First-principles data

In3Al2N2P3 (Imm2) / PBEsol / shear sound speed (polycrystalline) 3.072 km/s / Debye temperature derived from elastic moduli 384.3 K
Mn2NiAl3 (P4/mmm) / PBEsol / shear sound speed (polycrystalline) 3.917 km/s / Debye temperature derived from elastic moduli 560.9 K
PdCu5Ag3 (Imm2) / EAM (force field) / shear sound speed (polycrystalline) 1.452 km/s / Debye temperature derived from elastic moduli 202.4 K
V3Si5Ge (C2) / PET-OMat-S (machine-learned potential) / shear sound speed (polycrystalline) 4.982 km/s / Debye temperature derived from elastic moduli 694.1 K
NaLiB12C2 (Pm) / PBEsol / shear sound speed (polycrystalline) 8.570 km/s / Debye temperature derived from elastic moduli 1420 K
Cd4HgS2TeSe2 (Cm) / Stillinger-Weber (force field) / shear sound speed (polycrystalline) 2.174 km/s / Debye temperature derived from elastic moduli 238.2 K
ordered Hf2.5Ti0.5Si2 (P4/m) / PET-MAD-S 1.6 (machine-learned potential) / shear sound speed (polycrystalline) 3.077 km/s / Debye temperature derived from elastic moduli 389.6 K
TiNbMoCo (Imm2) / PBEsol / shear sound speed (polycrystalline) 2.769 km/s / Debye temperature derived from elastic moduli 379.2 K
In4AlGaP2Bi4 (C222) / SevenNet-l3i5 (machine-learned potential) / shear sound speed (polycrystalline) 1.494 km/s / Debye temperature derived from elastic moduli 155.6 K
LaBiO3 (Pnma) / PBEsol / shear sound speed (polycrystalline) 2.133 km/s / Debye temperature derived from elastic moduli 278.0 K
Cd2SnGeP2As2 (C2) / MACE-MPA-0 (machine-learned potential) / shear sound speed (polycrystalline) 1.951 km/s / Debye temperature derived from elastic moduli 220.1 K
ordered Sc3Hf0.5Zr0.5 (Pmm2) / r2SCAN / shear sound speed (polycrystalline) 2.781 km/s / Debye temperature derived from elastic moduli 319.1 K
Mg2ZrTiO6 (P21/c) / PBEsol / shear sound speed (polycrystalline) 4.600 km/s / Debye temperature derived from elastic moduli 694.9 K
ordered Zr0.25Ti0.75Pd3 (P-3m1) / EAM (force field) / shear sound speed (polycrystalline) 1.831 km/s / Debye temperature derived from elastic moduli 244.2 K
Sr2ZnPAs (P21/m) / PBEsol / shear sound speed (polycrystalline) 2.038 km/s / Debye temperature derived from elastic moduli 226.4 K
Ca4PdPt3In2 (P1) / PET-OMAD-S (machine-learned potential) / shear sound speed (polycrystalline) 1.866 km/s / Debye temperature derived from elastic moduli 221.7 K
Sr2PtZn (Amm2) / PBEsol / shear sound speed (polycrystalline) 1.728 km/s / Debye temperature derived from elastic moduli 189.7 K
TaSiGe (P3112) / PBEsol / shear sound speed (polycrystalline) 3.571 km/s / Debye temperature derived from elastic moduli 475.8 K
Rb2Li4Ac2Bi3Sb (Cm) / SevenNet-l3i5 (machine-learned potential) / shear sound speed (polycrystalline) 1.208 km/s / Debye temperature derived from elastic moduli 122.8 K
Hf5TiSi6 (C2) / SevenNet-0 (machine-learned potential) / shear sound speed (polycrystalline) 2.545 km/s / Debye temperature derived from elastic moduli 331.5 K
Fe5Al4Si (P4/mmm) / r2SCAN (remark: doubtful: it relaxed to a cell whose proportions differ from the given one's by over 8%) / shear sound speed (polycrystalline) 4.097 km/s / Debye temperature derived from elastic moduli 586.5 K
ordered Cs0.5Rb0.5F2 (Cmmm) / r2SCAN / shear sound speed (polycrystalline) 1.773 km/s / Debye temperature derived from elastic moduli 216.2 K
NbFe3Ga2 (P-3m1) / PBEsol / shear sound speed (polycrystalline) 3.426 km/s / Debye temperature derived from elastic moduli 494.0 K
RuCo3Ni3Zn (Fmm2) / MACE-MPA-0 (machine-learned potential) / shear sound speed (polycrystalline) 3.199 km/s / Debye temperature derived from elastic moduli 468.0 K